According to GGA-PBEsol, a (100)-oriented surface of FePd2Ni5 (space group I4/mmm) (3.6 Å thin film) has a surface formation energy of 2.34 J/m².
At the HSE12 level, a (100)-oriented surface of W5Mo7 (space group C2/m) (20.0 Å thin film) (remark: doubtful: it includes the strain energy of another functional's geometry) shows a surface formation energy of 3.64 J/m².
At the HSE level, a (100)-oriented surface of MoNi8 (space group I4/mmm) (3.7 Å thin film) (remark: doubtful: it includes the strain energy of another functional's geometry) shows a surface formation energy of 1.36 J/m².
According to LDA, a (101)-oriented surface of paratellurite (TeO2) (12.2 Å thin film) (remark: doubtful: it includes the strain energy of another functional's geometry) has a surface formation energy of 0.51 J/m².